Computed values

An O atom (bonded to 3 Ga; 2.78 Å from the defect) at interstitial H (charge -1; as H on metal; nearest metals Ga at 1.6 Å, Ga at 2.7 Å, Zn at 2.8 Å, Zn at 3.0 Å and Ga at 3.0 Å) in amorphous Ga-Zn-O with Ga:Zn = 2:1 was studied in LAK on r2SCAN geometries (remark: such values missed their lab check; a learned potential made the glass; usually not the lowest form at this charge; includes a lasting rearrangement of the glass), where its nuclear quadrupole coupling constant C_Q of ¹⁷O equals 4.04 MHz.
Within HSE06 on r2SCAN geometries, an O atom (neighbours Ga at 1.93 Å (which has 5 O), In at 2.16 Å (5 O), In at 2.20 Å (6 O), In at 2.25 Å (5 O); 2.39 Å from the defect) at an O vacancy holding one H (charge +1; as H on metal; the missing O was bonded to 2 In and 2 Ga; nearest metals Ga at 2.0 Å, In at 2.0 Å, In at 2.2 Å, Ga at 2.5 Å and Ga at 3.7 Å) in amorphous In-Ga-O with In:Ga = 2:1 (remark: such values missed their lab check; a learned potential made the glass) is found to have a nuclear quadrupole coupling constant C_Q of ¹⁷O of 3.45 MHz and a quadrupolar asymmetry parameter η<sub>Q</sub> of 0.79.
Within r2SCAN with semicore states, an O atom (bonded to 3 In at 2.12 to 2.16 Å) in non-crystalline In<sub>2</sub>O<sub>3</sub> (melt-quench model no. 6, without defects) (remark: such values missed their lab check; a learned potential made the glass) is found to have a nuclear quadrupole coupling constant C_Q of ¹⁷O of 4.10 MHz.
Within HSE06 on r2SCAN geometries, an O atom (bonded to 1 In, 1 Ga and 1 Zn; 3.22 Å from the defect) at an O vacancy with one H 2.1 Å away (charge -1; as H on metal; the missing O was bonded to 1 Ga and 3 Zn; the metals nearest to the vacant site are Ga at 1.7 Å, Zn at 1.8 Å, Zn at 2.0 Å, Zn at 2.6 Å and Zn at 2.7 Å) in melt-quenched amorphous InGaZnO<sub>4</sub> (quench rate 270 K/ps) (remark: such values missed their lab check; a learned potential made the glass; it may ionize in a larger cell; metals trap two of the electrons, and in HSE06 such forms are almost never as stable as charge +1; includes a lasting rearrangement of the glass) is found to have a nuclear quadrupole coupling constant C_Q of ¹⁷O of 4.40 MHz.
Within HSE06 on r2SCAN geometries, an O atom (bonded to 1 Ga and 3 Zn; 3.25 Å from the defect) at an O vacancy holding one H (charge +1; as H on metal; the missing O was bonded to 4 Zn; nearest metals Zn at 1.8 Å, Zn at 2.1 Å, Zn at 2.7 Å, Zn at 2.8 Å and Ga at 3.5 Å) in a-InGaZnO (In:Ga:Zn = 1:3:6) (remark: such values missed their lab check; a learned potential made the glass) is found to have a nuclear quadrupole coupling constant C_Q of ¹⁷O of 1.64 MHz.
An O atom (bonded to 1 Ga and 3 Zn at 1.90 to 2.07 Å) in a-InGaZnO (In:Ga:Zn = 1:1:2) (melt-quench model no. 8, without defects) was studied in LAK on r2SCAN geometries (remark: such values missed their lab check; a learned potential made the glass; the sign means little, as η is near 1), where its nuclear quadrupole coupling constant C_Q of ¹⁷O equals 3.34 MHz.
An O atom (bonded to 1 Ga and 2 Zn; to 2 Ga and 1 Zn without the defect; 2.31 Å from the defect) at interstitial H (charge -1; as a hydroxyl; nearest metals Ga at 2.4 Å, Zn at 2.4 Å, Zn at 2.5 Å, Zn at 2.6 Å and Zn at 2.7 Å) in amorphous Ga-Zn oxide (Ga:Zn = 1:2) was studied in LAK on r2SCAN geometries (remark: such values missed their lab check; a learned potential made the glass; metals trap two of the electrons, and in HSE06 such forms are almost never as stable as charge +1), where its nuclear quadrupole coupling constant C_Q of ¹⁷O equals 4.65 MHz.
An O atom (bonded to 3 Ga; 2.88 Å from the defect) at an O vacancy holding two H (charge +2; as one H on metal and a hydroxyl; the missing O was bonded to 2 Ga and 1 Zn; nearest metals Ga at 1.8 Å, Ga at 2.1 Å, Zn at 2.5 Å, Ga at 2.9 Å and Ga at 3.1 Å) in amorphous Ga-Zn-O with Ga:Zn = 5:1 was studied in HSE06 on r2SCAN geometries (remark: such values missed their lab check; a learned potential made the glass), where its nuclear quadrupole coupling constant C_Q of ¹⁷O equals 6.00 MHz.
An O atom (bonded to 2 In and 1 Ga; 2.80 Å from the defect) at an O vacancy holding one H (charge +1; as H on metal; the missing O was bonded to 1 In, 1 Ga and 2 Zn; nearest metals Zn at 1.9 Å, Zn at 2.0 Å, Ga at 2.1 Å, In at 2.4 Å and In at 3.3 Å) in amorphous In-Ga-Zn oxide (In:Ga:Zn = 2:3:1) was studied in r²SCAN (remark: such values missed their lab check; a learned potential made the glass), where its nuclear quadrupole coupling constant C_Q of ¹⁷O equals 6.02 MHz and its quadrupolar asymmetry parameter η<sub>Q</sub> equals 0.73.
An O atom (neighbours Zn at 1.88 Å (which has 3 O), Ga at 1.94 Å (4 O), Zn at 2.13 Å (5 O), Zn at 2.15 Å (4 O); 2.12 Å from the defect) at an O vacancy (charge +2; the missing O was bonded to 4 Zn; nearest metals Zn at 1.9 Å, Zn at 2.0 Å, Zn at 2.3 Å, Zn at 2.4 Å and Ga at 2.9 Å) in amorphous Ga-Zn oxide (Ga:Zn = 1:5) was studied in r²SCAN (remark: such values missed their lab check; a learned potential made the glass), where its nuclear quadrupole coupling constant C_Q of ¹⁷O equals -1.95 MHz and its quadrupolar asymmetry parameter η<sub>Q</sub> equals 0.58.
An O atom (bonded to 3 Ga; 2.26 Å from the defect) at interstitial H (charge -1; as H on metal; nearest metals Ga at 1.6 Å, Ga at 1.9 Å, Ga at 2.6 Å, Ga at 2.9 Å and Ga at 3.0 Å) in amorphous In-Ga-O with In:Ga = 1:5 was studied in LAK on r2SCAN geometries (remark: such values missed their lab check; a learned potential made the glass; usually not the lowest form at this charge), where its nuclear quadrupole coupling constant C_Q of ¹⁷O equals 4.71 MHz.
An O atom (bonded to 3 In; 3.94 Å from the defect) at interstitial H (charge +1; as a hydroxyl; nearest metals In at 2.4 Å, Zn at 2.5 Å, Zn at 2.6 Å, In at 2.6 Å and In at 2.6 Å) in a-InGaZnO (In:Ga:Zn = 3:1:1) was studied in HSE06 on r2SCAN geometries (remark: such values missed their lab check; a learned potential made the glass), where its nuclear quadrupole coupling constant C_Q of ¹⁷O equals 5.21 MHz.
An O atom (bonded to 1 In and 3 Zn at 1.94 to 2.11 Å) in amorphous In-Zn-O with In:Zn = 1:3 (melt-quench model no. 5, without defects) was studied in LAK on r2SCAN geometries (remark: such values missed their lab check; a learned potential made the glass), where its nuclear quadrupole coupling constant C_Q of ¹⁷O equals -0.56 MHz.
Within HSE06 on r2SCAN geometries, an O atom (bonded to 4 Zn; 3.72 Å from the defect) at interstitial H (charge +1; as a hydroxyl; nearest metals Zn at 2.4 Å, Zn at 2.5 Å, Zn at 2.5 Å, Ga at 3.0 Å and Zn at 3.0 Å) in amorphous Ga-Zn-O with Ga:Zn = 1:1 (remark: such values missed their lab check; a learned potential made the glass) is found to have a nuclear quadrupole coupling constant C_Q of ¹⁷O of 1.65 MHz.
An O atom (bonded to 1 Ga and 2 Zn; to 1 In, 1 Ga and 2 Zn without the defect; 2.96 Å from the defect) at interstitial H (charge -1; as a hydroxyl; nearest metals Ga at 2.4 Å, Zn at 2.6 Å, In at 3.0 Å, Ga at 3.1 Å and Ga at 3.5 Å) in amorphous In-Ga-Zn oxide (In:Ga:Zn = 1:2:1) was studied in LAK on r2SCAN geometries (remark: such values missed their lab check; a learned potential made the glass; it may ionize in a larger cell; metals trap two of the electrons, and in HSE06 such forms are almost never as stable as charge +1; the sign means little, as η is near 1), where its nuclear quadrupole coupling constant C_Q of ¹⁷O equals 4.18 MHz.
Within r²SCAN, an O atom (bonded to 3 In and 1 Zn; 3.88 Å from the defect) at interstitial H (charge -1; as H on metal; nearest metals In at 1.8 Å, In at 1.9 Å, In at 3.0 Å, In at 3.4 Å and Zn at 3.7 Å) in amorphous In-Zn-O with In:Zn = 2:1 (remark: such values missed their lab check; a learned potential made the glass; usually not the lowest form at this charge; includes a lasting rearrangement of the glass) is found to have a nuclear quadrupole coupling constant C_Q of ¹⁷O of 3.47 MHz and a quadrupolar asymmetry parameter η<sub>Q</sub> of 0.77.
An O atom (bonded to 4 Zn; 3.08 Å from the defect) at interstitial H (charge +1; as a hydroxyl; nearest metals Zn at 2.2 Å, Zn at 2.3 Å, Zn at 2.5 Å, Zn at 2.8 Å and Zn at 2.9 Å) in amorphous In-Zn oxide (In:Zn = 1:5) was studied in r²SCAN (remark: such values missed their lab check; a learned potential made the glass), where its nuclear quadrupole coupling constant C_Q of ¹⁷O equals 1.30 MHz and its quadrupolar asymmetry parameter η<sub>Q</sub> equals 0.86.
An O atom (bonded to 2 In and 2 Ga at 1.84 to 2.36 Å) in amorphous In-Ga-O with In:Ga = 3:1 (melt-quench model no. 6, without defects) was studied in r2SCAN with semicore states (remark: such values missed their lab check; a learned potential made the glass), where its nuclear quadrupole coupling constant C_Q of ¹⁷O equals -2.63 MHz.
An O atom (bonded to 1 In and 3 Zn at 1.99 to 2.26 Å) in amorphous In-Zn-O with In:Zn = 1:1 (melt-quench model no. 6, without defects) was studied in LAK on r2SCAN geometries (remark: such values missed their lab check; a learned potential made the glass), where its nuclear quadrupole coupling constant C_Q of ¹⁷O equals 3.86 MHz.
An O atom (bonded to 2 In, 1 Ga and 1 Zn at 1.99 to 2.30 Å) in amorphous In-Ga-Zn oxide (In:Ga:Zn = 3:2:1) (defect-free, quenched sample 3) was studied in LAK on r2SCAN geometries (remark: such values missed their lab check; a learned potential made the glass), where its nuclear quadrupole coupling constant C_Q of ¹⁷O equals 2.45 MHz.
Within LAK on r2SCAN geometries, an O atom (bonded to 2 Ga and 1 Zn; 2.93 Å from the defect) at an O vacancy holding two H (charge 0; as two H on metals; the missing O was bonded to 3 Ga; nearest metals Ga at 2.1 Å, Ga at 2.3 Å, Ga at 2.9 Å, Zn at 3.0 Å and Ga at 3.2 Å) in a-InGaZnO (In:Ga:Zn = 1:4:1) (remark: such values missed their lab check; a learned potential made the glass; includes a lasting rearrangement of the glass; the sign means little, as η is near 1) is found to have a nuclear quadrupole coupling constant C_Q of ¹⁷O of 3.25 MHz.
Within r²SCAN, an O atom (bonded to 2 In and 1 Ga; 3.90 Å from the defect) at interstitial H (charge -1; as a hydroxyl; nearest metals In at 2.6 Å, In at 2.7 Å, In at 2.8 Å, Zn at 3.2 Å and In at 3.2 Å) in a-InGaZnO (In:Ga:Zn = 4:1:1) (remark: such values missed their lab check; a learned potential made the glass; it may ionize in a larger cell; metals trap two of the electrons, and in HSE06 such forms are almost never as stable as charge +1) is found to have a nuclear quadrupole coupling constant C_Q of ¹⁷O of 5.45 MHz and a quadrupolar asymmetry parameter η<sub>Q</sub> of 0.39.
An O atom (bonded to 3 In and 1 Zn; 2.77 Å from the defect) at an O vacancy (charge 0; the missing O was bonded to 2 In and 2 Zn; nearest metals Zn at 1.4 Å, In at 1.8 Å, Zn at 1.9 Å, In at 2.5 Å and In at 3.5 Å) in a-InGaZnO (In:Ga:Zn = 2:1:3) was studied in r²SCAN (remark: such values missed their lab check; a learned potential made the glass), where its nuclear quadrupole coupling constant C_Q of ¹⁷O equals 3.11 MHz and its quadrupolar asymmetry parameter η<sub>Q</sub> equals 0.80.
An O atom (bonded to 2 In and 2 Zn; 3.41 Å from the defect) at an O vacancy holding one H (charge -1; as H on metal; the missing O was bonded to 2 In and 2 Zn; nearest metals In at 1.6 Å, In at 2.0 Å, Zn at 2.1 Å, Zn at 3.2 Å and Zn at 3.5 Å) in a-InGaZnO (In:Ga:Zn = 5:1:3) was studied in HSE06 on r2SCAN geometries (remark: such values missed their lab check; a learned potential made the glass; metals trap two of the electrons, and in HSE06 such forms are almost never as stable as charge +1), where its nuclear quadrupole coupling constant C_Q of ¹⁷O equals 2.73 MHz.
Within LAK on r2SCAN geometries, an O atom (bonded to 4 In; to 2 In and 1 Ga without the defect; 2.53 Å from the defect) at interstitial H (charge -1; as H on metal; nearest metals Ga at 1.8 Å, In at 1.9 Å, In at 3.0 Å, In at 3.6 Å and In at 3.7 Å) in amorphous In-Ga-O with In:Ga = 1:1 (remark: such values missed their lab check; a learned potential made the glass; usually not the lowest form at this charge; includes a lasting rearrangement of the glass; the sign means little, as η is near 1) is found to have a nuclear quadrupole coupling constant C_Q of ¹⁷O of -1.11 MHz.
An O atom (bonded to 4 In at 2.10 to 2.28 Å) in amorphous In-Zn-O with In:Zn = 5:1 (melt-quench model no. 6, without defects) was studied in LAK on r2SCAN geometries (remark: such values missed their lab check; a learned potential made the glass), where its nuclear quadrupole coupling constant C_Q of ¹⁷O equals 3.65 MHz.
An O atom (of a hydroxyl; neighbours Zn at 2.03 Å (which has 4 O), In at 2.15 Å (6 O), In at 2.29 Å (6 O); H at 1.011 Å; 1.01 Å from the defect) at interstitial H (charge +1; as a hydroxyl; nearest metals In at 2.6 Å, Zn at 2.7 Å, In at 2.7 Å, Ga at 2.7 Å and In at 3.0 Å) in a-InGaZnO (In:Ga:Zn = 2:1:2) was studied in HSE06 on r2SCAN geometries (remark: such values missed their lab check; a learned potential made the glass), where its nuclear quadrupole coupling constant C_Q of ¹⁷O equals -4.15 MHz and its quadrupolar asymmetry parameter η<sub>Q</sub> equals 0.42.
Within HSE06 on r2SCAN geometries, an O atom (bonded to 2 In and 1 Ga; 2.85 Å from the defect) at an O vacancy with one H 2.3 Å away (charge -1; as H on metal; the missing O was bonded to 1 In and 3 Ga; the metals nearest to the vacant site are Ga at 1.6 Å, Ga at 1.7 Å, Ga at 2.3 Å, In at 2.7 Å and Ga at 3.3 Å) in amorphous In-Ga oxide (In:Ga = 1:2) (remark: such values missed their lab check; a learned potential made the glass; metals trap two of the electrons, and in HSE06 such forms are almost never as stable as charge +1) is found to have a nuclear quadrupole coupling constant C_Q of ¹⁷O of 5.19 MHz.